First-principles data

According to optB86b-vdW on r²SCAN geometries, Os diffusing by the vacancy mechanism in Ta2N (tantalum nitride) [#162] (substitutional on the Ta site, paired with V_Ta) (remark: the same calculation in r2SCAN missed its lab check) has an activation energy of diffusion at a fixed vacancy concentration of 2.74 eV. At the r²SCAN on HSE06 geometries level, Rh at an interstitial site in β-Si3N4 (charge -2, spin 1/2, about C3h symmetry, nucleus: Si with 4 N at 1.72 to 1.74 Å, 6.05 Å from the atom with the most spin, mean of 6 alike) (remark: this charge is never the stable one; the isotropic part lacks core polarization) shows an isotropic ²⁹Si hyperfine coupling a of -3.20 MHz and an axial ²⁹Si hyperfine coupling b (A∥ = a + 2b) of -0.04 MHz. At the r²SCAN+rVV10 level, tetragonal (P42/nmc) HfO2 with Lu on 6.25% of the cation sites and compensating vacancies on 1.56% of the O sites (clamped to the polar phase's (001) plane at -2% biaxial strain, in its own lowest orientation, one quasi-random Hf30Lu2O63 cell) shows a mean Born effective charge of Lu of 3.94 e, a mean Born effective charge of Hf of 5.27 e and a mean Born effective charge of O of -2.63 e. At the r²SCAN+rVV10 level, the ligand transfer F* + Al(C2H5)3 → C2H5* + AlF(C2H5)2, which hands C2H5 to a top Al atom (originally bonded to 6 F) on α-AlF3(01-12), six-coordinated site (in-plane supercell area: 1.92 nm2) (remark: not checked against measurements; the product has a lower form) shows a reaction energy (from the separated reactants to the separated products) of 0.90 eV and a desorption energy of the gaseous product of 2.42 eV. According to HISS + one-dimensional multiphonon theory with HSE06 coupling, a substitutional Pd impurity at the In site in cubic In2O3 (at the In site with 6 O neighbors (average distance 2.18 Å), spin moment 0 μB in the +1 charge state and 1 μB in the 0 charge state) (remark: the carrier changes its orbital on the way; from an extrapolated curve; other routes probably dominate; such values missed their lab check badly, and real capture can be far faster) has a direct multiphonon capture cross-section at 300 K (electron capture at charge +1) of 5.7e-16 cm². According to transition-state theory with Eckart tunneling on r²SCAN-D4//ωB97X-D3(BJ), the gas-phase formation of Ta(SiCl3)I4 and SiCl3I from TaI5 and Si2Cl6 by silylation (remark: not checked against measurements) has a log10 of the rate constant in cm³ molecule⁻¹ s⁻¹ (100 °C, high-pressure limit) of -43.9, a log10 of the rate constant in cm³ molecule⁻¹ s⁻¹ (200 °C, high-pressure limit) of -38.1, a log10 of the rate constant in cm³ molecule⁻¹ s⁻¹ (300 °C, high-pressure limit) of -34.2 and a log10 of the rate constant in cm³ molecule⁻¹ s⁻¹ (400 °C, high-pressure limit) of -31.5. According to HSE06-D3(BJ) on r²SCAN+rVV10 geometries, a bilayer of H-WSTe (Te-W-S from the bottom) on H-WSTe (S-W-Te from the bottom) midway between AbA BcB and AbA CaC stacking (anion positions in capital letters, lowest atomic plane first) (remark: not checked against measurements; sensitive to the layer spacing, which this method didn't relax) has an energy relative to AbA BcB stacking of 29.85 meV per unit cell. At the ωB97M-V//ωB97X-D3(BJ) level, gaseous BH2(NiPr2) (name: (diisopropylamino)borane) shows a N 2p share of the orbital emptied by vertical ionization of 58 %, a C 2p share of the orbital emptied by vertical ionization of 19 %, a B 2p share of the orbital emptied by vertical ionization of 15 % and a root-mean-square radius of the orbital emptied by vertical ionization of 1.6 Å. At the rev-vdW-DF2 level, an ordered monolayer of the carboxylic acid C7H5F9O2 (R-COOH → RCOO* + H*, R = 1H,1H,2H,2H-perfluorohexyl, H* on a surface anion) on pristine (0001) face of the α polymorph of Al2O3 (remark: not checked against measurements; a small difference, which magnifies errors; at one density or more, includes a rearrangement of the surface) shows a reaction energy per added molecule (on going from 2.56 to 3.41 per nm², negative if favourable) of -3.0 eV. At the r²SCAN ΔSCF level, an O atom (of a hydroxyl; neighbours Ga at 1.86 Å (which has 3 O), Zn at 2.05 Å (4 O); H at 1.005 Å; 1.01 Å from the defect) at an O vacancy holding two H (charge +2; as one H on metal and a hydroxyl; the missing O was bonded to 2 Ga and 2 Zn; nearest metals Ga at 1.7 Å, Ga at 2.3 Å, Zn at 2.4 Å, Zn at 2.5 Å and Ga at 3.5 Å) in amorphous Ga-Zn-O with Ga:Zn = 2:1 (remark: a learned potential made the glass; without the cell's charged background, about 0.2 eV higher per unit of positive charge) shows a core-level O 1s binding-energy shift (relative to its element's mean in the defect-free film) of 0.66 eV. At the RPBE//r²SCAN+rVV10 level, the reaction Zn(C2H5)2(g) → ZnC2H5* + C2H5* (dissociative adsorption; ZnC2H5 goes to the P atom and C2H5 to the In atom) at two top atoms that face each other across a trough (bare In and bare P) on clean InP(110) surface (computational cell spanning 1.47 nm^2) (remark: not checked against measurements) shows an adsorption energy before reaction (negative if bound) of 0.36 eV and a reaction energy (from the separated reactants to the product) of -0.09 eV. At the r²SCAN+rVV10 level, wurtzite AlN with Mg on 8.33% of the cation sites and Si on 8.33% of the cation sites ((0001) film at -2% biaxial strain, one quasi-random Al40Mg4Si4N48 cell, lowest unconstrained path found for polarization reversal in 48 formula units) (remark: not checked against measurements) shows a switching barrier of 90.0 meV per formula unit. At the r²SCAN ΔSCF on HSE06 geometries level, an Al atom (bonded to 1 H at 1.73 Å and 4 N at 1.93 to 1.99 Å; bonded to the added H; 4.2 Å into the Al0.25Ga0.75N from the interface at the N face (000-1) of Al0.25Ga0.75N) at interstitial H (charge -1; 4.8 Å into the Al0.25Ga0.75N from the interface at the N face (000-1) of Al0.25Ga0.75N) in a stack of Al2O3 on Al0.25Ga0.75N(0001) (remark: atoms' shifts narrowly missed their lab check; one small model of the interface; the glass has partly ordered; the frozen core made Al's shifts 12% off in test molecules) shows a core-level Al 2p binding-energy shift (relative to the mean line inside the Al0.25Ga0.75N without the defect) of -0.61 eV. At the RPBE on r²SCAN geometries level, Os on C's site in W2C [P-31m] (the lowest of the inequivalent sites) (remark: not checked against measurements) shows a solution energy (against bulk Os and diamond) of 4.99 eV. At the LAK with a full core hole on r²SCAN geometries level, the mean spectrum of 8 random O atoms in amorphous In-Ga-O with In:Ga = 1:2 (melt-quench model no. 5, without defects, 1 eV smearing, energy calibration from the experimental ZnO peak position) (remark: such values missed their lab check; a learned potential made the glass) shows an onset of the O K-edge absorption (where the cross-section reaches 0.25 Mb) of 532.03 eV, a centroid of the O K-edge absorption (over 528 to 548 eV) of 538.50 eV and a peak energy of the O K-edge absorption (the only peak) of 533.7 eV. According to r²SCAN ΔSCF on HSE06 geometries, a Si atom (bonded to 1 H at 1.65 Å, 3 Si at 2.32 to 2.34 Å and 1 Ge at 2.58 Å; bonded to the added H; 6.6 Å into the Si0.5Ge0.5 from the interface) at interstitial H (charge -1; 7.5 Å into the Si0.5Ge0.5 from the interface) in a stack of coherent Si0.5Ge0.5/Si(001) heterostructure with Si0.5Ge0.5 strained to the substrate (remark: atoms' shifts narrowly missed their lab check; one small model of the interface; the frozen core made Si's shifts 12% too large in test molecules) has a core-level Si 2p binding-energy shift (relative to the mean line inside the Si0.5Ge0.5 without the defect) of -0.45 eV. According to HSE06 on r²SCAN geometries, an H on metal at interstitial H (charge -1) in amorphous In-Zn-O with In:Zn = 2:1 (remark: such values missed their lab check, which had only other elements; a learned potential made the glass; some sites may ionize in a larger cell; some sites aren't minima in HSE06; some sites include a lasting rearrangement of the glass; most sites probably have a lower form) has a size of the quadrupole coupling C_Q of ²H (mean over the 4 sites where it's bonded to 2 Zn) of 0.059 MHz. According to HSE06, regular Hf–O bond, near-interface, HfO2 on Ge(001) (1.8 Å into the amorphous HfO2 from interface 1, the upper (001) face of Ge against HfO2, total charge 0, reaction: among the atoms of Hf-O + H2O, a step that breaks Ge-Ge, O-Hf, O-Hf, Hf-O and O-H and forms Ge-O, Hf-O, Hf-O and O-H) (remark: one path at one site in one model; a more direct path may be much lower; an end point may not be fully relaxed; not checked against measurements) has a reverse barrier of 2.40 eV. According to r²SCAN on HSE06 geometries, Ir at an interstitial site in alpha-quartz SiO2 [#154] (charge 0, spin 1/2, about C1 symmetry, nucleus: Si with 4 O at 1.64 to 2.03 Å and 1 Ir at 2.25 Å, 2.25 Å from the atom with the most spin) has a net spin on the atom (in its Voronoi cell) of -0.016 electrons. According to r²SCAN, Sb on Si's site near the interface of SiO2 on Si3N4 (1.3 Å into the amorphous SiO2 from interface 2, at a site bonded to 1 N + 3 O) (remark: one site in one model; one charge is only metastable; the same calculation in HSE06 missed its lab check) has a transition level above valence band of amorphous Si3N4 (+1/0) of -0.42 eV. According to PBEsol ΔSCF on r²SCAN+rVV10 geometries, a surface Si atom (bonded to 4 Si, and to Cu of the adsorbate; 1.1 Å below the adsorbate-free surface's top heavy atom) beside the adsorbed product of the step Si-H* + Cu(dmap)2 → Si-Cu(dmap)* + Hdmap (dmap = 1-dimethylamino-2-propoxo) on (2×1)-reconstructed Si(100) surface with each dimer atom capped by one H (areal coverage of 0.85 per square nanometer) (remark: its lab check passed, but had no case like this; the product may have lower forms) has a core-level Si 2p3/2 binding energy (from the vacuum level of the adsorbate-free surface, calibrated to one measured line) of 104.18 eV and a core-level Si 2p3/2 binding-energy shift (relative to the substrate's own line) of 0.18 eV. According to PBE0-D3(BJ)//ωB97X-D3(BJ), an intermediate of the gas-phase ligand exchange WCl6 + Al(N(CH3)2)3 → W(N(CH3)2)Cl5 + Al(N(CH3)2)2Cl (singlet, with both the old and the new bonds) (remark: not checked against measurements) has an enthalpy at 298 K relative to the separated reactants of -41.6 kJ/mol. According to r²SCAN+rVV10//rev-vdW-DF2, the reaction TiF4(g) + 3 SiH4(g) → TiSi2(s) + SiF4(g) + 6 H2(g) (remark: this method missed its lab check, putting depositions too far uphill) has an electronic reaction energy of -1.63 eV, a reaction free energy with each gas at 1 bar (200 °C) of -3.02 eV, a reaction free energy with each gas at 1 bar (300 °C) of -3.28 eV and a reaction free energy with each gas at 1 bar (400 °C) of -3.56 eV. According to CCSD(T)//ωB97X-D3(BJ), gaseous AlMe2(NC4H8) (name: dimethyl(pyrrolidino)aluminium) has a vertical ionization energy of 8.18 eV. At the PBE0-D3(BJ) on r²SCAN+rVV10 geometries level, the reaction Ge-Se + CH3OH → Ge-OCH3 + H-Se of one molecule with one Ge-Se bond in amorphous GeSe network (at one 2.58 Å bond picked as typical, with the attacked Ge bonded to 2 Se and 1 Ge, and the leaving Se to 3 Ge at angles of 92° and 93° to the bond) (remark: barely checked against measurements; a learned potential made the glass; other bonds change too; probably about 0.2 eV too low, to judge by coupled cluster on molecules; includes a lasting rearrangement of the glass) shows a transition-state energy (relative to the free gas and the empty glass) of 2.03 eV. At the r²SCAN level, an O vacancy next to 2 substitutional N on 2 neighboring O sites, near the interface of amorphous Al2O3 on amorphous InGa3Zn2O8 (a-InGa3Zn2O8 side of interface 1, d = 0.3 Å) (remark: one site in one model; a metastable level in HSE06; involves a charge at which two N have bonded as N2 or its anion; includes a wider rearrangement of the stack; the same calculation in HSE06 missed its lab check) shows a transition level above valence band of amorphous InGa3Zn2O8 (+5/+4) of 1.36 eV. At the BEEF-vdW + harmonic transition-state theory on rescaled rev-vdW-DF2 geometries and vibrations level, P diffusion into the Si-terminated (112) surface of tetragonal WSi2 (1.2 × 10¹⁴ P atoms/cm², from the preferred adsorption site to the preferred site up to 2.15 Å below the surface) (remark: not checked against measurements; rough, as the saddle is mainly a motion of other atoms; the saddle leads to a state with a displaced host atom) shows a log10 of the rate constant in s⁻¹ (200 °C) of -38.1, a log10 of the rate constant in s⁻¹ (300 °C) of -29.3 and a log10 of the rate constant in s⁻¹ (400 °C) of -23.0. At the ωB97M-V/C-PCM//B3LYP-D4 level, breaking of the Sn-O bond of SnF3-OSi(OH)3 by water in aqueous solution (a model cluster for tin silicate) (extra explicit H2O: 3, medium: pure water, reaction: hydrolysis) (remark: this method missed its lab check; the change with temperature is unreliable; the metal has fewer neighbors than in many solids, so may react far more easily than its film; the metal may hold too few waters; ωB97M-V's barriers on metals are below measured ones; forms with a further bridge, which can be much lower, were left out) shows a log10 of the Eyring rate per bond in s⁻¹ (80 °C, in pure water) of 3.7 and a log10 of the Eyring rate per bond in s⁻¹ (160 °C, in pure water) of 5.5. According to r²SCAN, Br bound to the C vacancy in WC (tungsten carbide) [#187] (remark: not checked against measurements; the small cell strains the interstitial, raising its energy) has a log10 of the vacancies per host atom needed to trap half of the Br (100 °C) of -101.7, a log10 of the vacancies per host atom needed to trap half of the Br (400 °C) of -56.1 and a log10 of the vacancies per host atom needed to trap half of the Br (800 °C) of -34.9. According to HISS, H_i defect in amorphous In-Sn-Zn oxide, cation ratio In:Sn:Zn = 1:1:1 (150-atom model no. 5) (remark: a learned potential made the glass; not checked against measurements) has a transition level below conduction band (+1/-1, between each charge's most stable site, counting only the hydride at -1) of -0.72 eV and a transition level below conduction band (+1/-1, between each charge's most stable site) of -0.31 eV. At the r²SCAN+rVV10 level, the band of the antisymmetric N-C stretch of CH3 bonded to N (mixed with the rock of CH3 bonded to N; the higher in wavenumber of 2 such; 4 modes per cell) at the reacting site after the step Hf(NMe2)4 → Hf(NMe2)3* + NMe2* on uncovered (0001) face of ruthenium (slab model with a cell area of 1.0 nm²) (remark: such values missed their lab check in r2SCAN+rVV10; the product may have lower forms) shows a harmonic wavenumber of the band's lowest mode of 1131 cm-1 and a harmonic wavenumber of the band's highest mode of 1170 cm-1. According to optB88-vdW//rev-vdW-DF2, the reaction RhCl3* → RhCl2* + Cl* on Si-terminated MnP-type RhSi(011) (axes b < a < c) precovered with 7.6 Cl per nm² (periodic surface cell of 1.58 square nanometres) (remark: the same calculation in rev-vdW-DF2 missed its lab check on clean surfaces' barriers; the layer rearranges into a higher form than its reference, and a lower one may exist; an adsorbed state may be short-lived) has an activation barrier from the adsorbed reactant of 0.19 eV.